According to HSE06 ΔSCF on r²SCAN+rVV10 geometries, a surface N atom (bonded to 4 Si; 1.9 Å below the adsorbate-free surface's top heavy atom; one of 3 alike) beside intact adsorbed HNMe2 on pristine β-Si3N4(10-10) (coverage 0.76 per nm²) (remark: its lab check passed, but had no case like this; a bond of the surface opens) has a core-level N 1s binding energy (from the vacuum level of the adsorbate-free surface, calibrated to one measured line) of 404.22 eV and a core-level N 1s binding-energy shift (relative to the substrate's own line) of 0.64 eV.
According to r²SCAN ΔSCF on r²SCAN+rVV10 geometries, a surface N atom (bonded to 3 Al, and to Mg of the adsorbate; 1.7 Å below the adsorbate-free surface's top heavy atom) beside the adsorbed product of the step N-H* + MgCp2 → N-Mg(C5H5)* + CpH on (10-10) surface of AlN with one NH2 group bound to each outermost aluminum atom and one hydrogen atom to each outermost nitrogen atom (coverage 1.08 per nm²) (remark: its lab check passed, but had no case like this; the product may have lower forms) has a core-level N 1s binding energy (from the vacuum level of the adsorbate-free surface, calibrated to one measured line) of 400.54 eV, a core-level N 1s binding-energy shift (relative to the substrate's own line) of -0.32 eV, an initial-state part of the N 1s shift (relative to the substrate's own line) of -0.28 eV and a final-state (screening) part of the N 1s shift (relative to the substrate's own line) of -0.04 eV.